DFT results

bare RuAl(110), surface Ru atom (bonded to H, 6 Al and 4 Ru, and to C and Pt of the adsorbate; 0.2 Å above the adsorbate-free surface's top heavy atom) beside reacted Pt(MeCp)Me3 (split into C8H12Pt (on Al and Ru), CH3 (on Al and Ru) and H (on Ru)), coverage 1.00 per nm² | r²SCAN on r²SCAN+rVV10 geometries (remark: other products may be lower) | Bader charge on Ru in the ground state -1.09 e | Bader charge on core-ionised Ru, counting the hole's positive charge -1.08 e
Ru(0001) with one hcp-bound O atom per four top-layer Ru atoms (2×2 periodicity), surface Ru atom (bonded to 9 Ru, and to Cl of the adsorbate; 1.2 Å below the adsorbate-free surface's top heavy atom) beside intact adsorbed Si(nPr)Cl3, coverage 0.99 per nm² | r²SCAN on r²SCAN+rVV10 geometries (remark: at best metastable, as a reacted form is lower) | Bader charge on Ru in the ground state 0.05 e | Bader charge on core-ionised Ru, counting the hole's positive charge -0.23 e